DFT results

Formula & Space group & Case & Method & Remark & Result \\
\hline
4H-SiC & P63mc, no. 186 & hydrogen–oxygen defect pair (H_{i}–O_{i}), net spin 1 μB at charge 0 and 0 μB at charge -1, in a metastable form at charge 0 & DD-r2SCAN & one charge is never the lowest (negative U); such barriers missed their lab check, and real ones can be far lower & classical electron capture barrier at charge 0 from the configuration coordinate diagram 1.07 eV; electron capture barrier from Marcus theory (initial charge state 0) 1.80 eV; Marcus barrier for hole capture in charge state -1 0.02 eV \\
ZnO & - & vanadium dopant on a zinc site, net spin 1 μB at charge +2 and 2 μB at charge +1 & HISS & such barriers missed their lab check, and real ones can be far lower & classical electron capture barrier at charge +2 from the configuration coordinate diagram 0.08 eV; electron capture barrier from Marcus theory (initial charge state +2) 0.09 eV; classical hole trapping barrier from configuration-coordinate potential energy curves, defect charge +1 before capture 0.01 eV; Marcus barrier for hole capture in charge state +1 0.01 eV \\
ordered Hf0.5Zr0.5O2 & Pc, no. 7 & carbon dopant on an oxygen site (C_{O}), on the O site with 2 Hf + 2 Zr neighbours at a mean 2.19 Å, net spin 1 μB at charge -1 and 0 μB at charge -2 & HISS & one charge is never the lowest (negative U); such barriers missed their lab check, and real ones can be far lower & classical electron capture barrier at charge -1 from the configuration coordinate diagram 0.72 eV; electron capture barrier from Marcus theory (initial charge state -1) 0.70 eV \\
beta-Si3N4 & - & oxygen–vacancy defect pair (O_{N}–V_{N}), on the N site with 3 Si neighbours at a mean 1.73 Å and the N site with 3 Si neighbours at a mean 1.74 Å, net spin 0 μB at charge +2 and 1 μB at charge +1, in a metastable form at charge +1 & DD-r2SCAN & one charge is never the lowest (negative U); the pair isn't bound at some charges; from an extrapolated curve; such barriers missed their lab check, and real ones can be far lower & classical electron capture barrier at charge +2 from the configuration coordinate diagram 1.88 eV \\
2H-MoS2 & P63/mmc & interstitial H, net spin 1 μB at charge 0 and 0 μB at charge -1 & DD-r2SCAN & from an extrapolated curve; such barriers missed their lab check, and real ones can be far lower & classical electron capture barrier at charge 0 from the configuration coordinate diagram 0.04 eV \\
alpha-Al2O3 & R-3c, no. 167 & sodium dopant on an aluminum site (Na_{Al}), net spin 3 μB at charge +1 and 2 μB at charge 0 & hybrid DFT (HSE06) & the spin is unsure; the carrier changes its orbital on the way; from an extrapolated curve; such barriers missed their lab check, and real ones can be far lower & classical hole trapping barrier from configuration-coordinate potential energy curves, defect charge 0 before capture 0.05 eV; Marcus barrier for hole capture in charge state 0 0.04 eV \\
AlN & - & calcium–hydrogen defect pair (Ca_{Al}–H_{i}), net spin 1 μB at charge -1 and 0 μB at charge -2 & DFT (r2SCAN) & one charge is never the lowest (negative U); the pair isn't bound at some charges; from an extrapolated curve; such barriers missed their lab check, and real ones can be far lower & classical hole trapping barrier from configuration-coordinate potential energy curves, defect charge -2 before capture 0.89 eV \\
GaN & - & oxygen–vacancy defect pair (O_{N}–V_{Ga}), net spin 2 μB at charge 0 and 1 μB at charge -1 & DFT (r2SCAN) & the spin is unsure; from an extrapolated curve; such barriers missed their lab check, and real ones can be far lower & classical electron capture barrier at charge 0 from the configuration coordinate diagram 0.82 eV \\
BN & F-43m & Cu on B's site, net spin 3 μB at charge +1 and 2 μB at charge 0 & DFT (r2SCAN) & such barriers missed their lab check, and real ones can be far lower & classical hole trapping barrier from configuration-coordinate potential energy curves, defect charge 0 before capture 0.01 eV; Marcus barrier for hole capture in charge state 0 0.01 eV \\
monoclinic ZrO2 & P21/c, no. 14 & gold dopant on a zirconium site (Au_{Zr}), net spin 1 μB at charge +2 and 0 μB at charge +1, in a metastable form at charge +1 & HISS & the host also self-traps holes; such barriers missed their lab check, and real ones can be far lower & classical hole trapping barrier from configuration-coordinate potential energy curves, defect charge +1 before capture 0.04 eV; Marcus barrier for hole capture in charge state +1 0.04 eV \\
GaP & - & zirconium dopant on a gallium site (Zr_{Ga}), net spin 1 μB at charge 0 and 2 μB at charge -1 & DD-r2SCAN & such barriers missed their lab check, and real ones can be far lower & classical electron capture barrier at charge 0 from the configuration coordinate diagram 0.37 eV; electron capture barrier from Marcus theory (initial charge state 0) 0.36 eV \\
rutile GeO2 & P42/mnm & Rh on Ge's site, net spin 1 μB at charge 0 and 0 μB at charge -1 & HISS & such barriers missed their lab check, and real ones can be far lower & classical electron capture barrier at charge 0 from the configuration coordinate diagram 1.17 eV; electron capture barrier from Marcus theory (initial charge state 0) 1.21 eV; classical hole trapping barrier from configuration-coordinate potential energy curves, defect charge -1 before capture 0.71 eV; Marcus barrier for hole capture in charge state -1 0.66 eV \\
β-Ga2O3 & - & titanium–vacancy defect pair (Ti_{Ga}–V_{O}), on the Ga site with 6 O neighbours at a mean 2.00 Å and the O site with 3 Ga neighbours at a mean 1.87 Å, net spin 0 μB at charge +1 and 1 μB at charge 0 & HISS & the pair isn't bound at some charges; the host also self-traps holes; such barriers missed their lab check, and real ones can be far lower & classical hole trapping barrier from configuration-coordinate potential energy curves, defect charge 0 before capture 1.66 eV; Marcus barrier for hole capture in charge state 0 1.08 eV \\
alpha-quartz SiO2 & - & carbon–lithium defect pair (C_{O}–Li_{i}), net spin 1 μB at charge +2 and 2 μB at charge +1, in a metastable form at charge +2 & DD-r2SCAN & one charge is never the lowest (negative U); it has rearranged away from the named sites; the pair isn't bound at some charges; one vibration describes it poorly; such barriers missed their lab check, and real ones can be far lower & classical hole trapping barrier from configuration-coordinate potential energy curves, defect charge +1 before capture 0.10 eV; Marcus barrier for hole capture in charge state +1 0.10 eV \\
diamond (C) & - & divacancy (V_{C}–V_{C}), net spin 1 μB at charge +1 and 2 μB at charge 0 & DFT (r2SCAN) & the spin is unsure; a real capture probably passes through an excited state; from an extrapolated curve; such barriers missed their lab check, and real ones can be far lower & classical hole trapping barrier from configuration-coordinate potential energy curves, defect charge 0 before capture 1.08 eV \\
m-HfO2 & - & silicon–vacancy defect pair (Si_{Hf}–V_{O}), on the O site with 3 Hf neighbours at a mean 2.08 Å, net spin 0 μB at charge -2 and 1 μB at charge -3, in a metastable form at charge -2 & HISS & it has rearranged away from the named sites; one charge is never the lowest (negative U); such barriers missed their lab check, and real ones can be far lower & classical electron capture barrier at charge -2 from the configuration coordinate diagram 0.15 eV \\
anatase TiO2 & - & nitrogen dopant on an oxygen site (N_{O}), net spin 2 μB at charge +3 and 1 μB at charge +2, in a metastable form at charge +3 & DFT (r2SCAN) & one charge is never the lowest (negative U); a lower electronic state was found; one vibration describes it poorly; the host also self-traps holes; from an extrapolated curve; such barriers missed their lab check, and real ones can be far lower & classical hole trapping barrier from configuration-coordinate potential energy curves, defect charge +2 before capture 0.12 eV; Marcus barrier for hole capture in charge state +2 0.11 eV \\
Si & - & tin–zinc defect pair (Sn_{Si}–Zn_{Si}), net spin 1 μB at charge -1 and 0 μB at charge -2 & HISS & from an extrapolated curve; such barriers missed their lab check, and real ones can be far lower & classical hole trapping barrier from configuration-coordinate potential energy curves, defect charge -2 before capture 2.48 eV \\
cassiterite (SnO2) & - & chromium dopant on a tin site (Cr_{Sn}), net spin 1 μB at charge +1 and 2 μB at charge 0 & hybrid DFT (HSE06) & the spin is unsure; such barriers missed their lab check, and real ones can be far lower & classical electron capture barrier at charge +1 from the configuration coordinate diagram 0.65 eV; electron capture barrier from Marcus theory (initial charge state +1) 0.91 eV; classical hole trapping barrier from configuration-coordinate potential energy curves, defect charge 0 before capture 0.04 eV; Marcus barrier for hole capture in charge state 0 0.04 eV \\
bixbyite In2O3 & - & interstitial nitrogen (N_{i}), net spin 1 μB at charge +2 and 2 μB at charge +1 & DD-r2SCAN & one vibration describes it poorly; the host also self-traps holes; from an extrapolated curve; such barriers missed their lab check, and real ones can be far lower & classical hole trapping barrier from configuration-coordinate potential energy curves, defect charge +1 before capture 0.10 eV; Marcus barrier for hole capture in charge state +1 0.05 eV \\
HfSiO4 & I41/amd, no. 141 & silicon antisite on the hafnium site (Si_{Hf}), net spin 0 μB at charge 0 and 1 μB at charge -1 & HISS & from an extrapolated curve; such barriers missed their lab check, and real ones can be far lower & classical electron capture barrier at charge 0 from the configuration coordinate diagram 0.00 eV \\
MgO & Fm-3m & Cr on Mg's site, net spin 3 μB at charge +1 and 4 μB at charge 0 & DD-r2SCAN & from an extrapolated curve; such barriers missed their lab check, and real ones can be far lower & classical electron capture barrier at charge +1 from the configuration coordinate diagram 0.27 eV \\
rhombohedral LaAlO3 & R-3c, no. 167 & antimony dopant on an aluminum site (Sb_{Al}), net spin 0 μB at charge +2 and 1 μB at charge +1 & hybrid DFT (HSE06) & one charge is never the lowest (negative U); such barriers missed their lab check, and real ones can be far lower & classical hole trapping barrier from configuration-coordinate potential energy curves, defect charge +1 before capture 2.08 eV \\
antiferrodistortive SrTiO3 & - & molybdenum dopant on a titanium site (Mo_{Ti}), net spin 0 μB at charge +2 and 1 μB at charge +1 & HISS & the carrier changes its orbital on the way; depends on the cell's size; may include a distortion of the host itself; from an extrapolated curve; such barriers missed their lab check, and real ones can be far lower & classical electron capture barrier at charge +2 from the configuration coordinate diagram 0.01 eV \\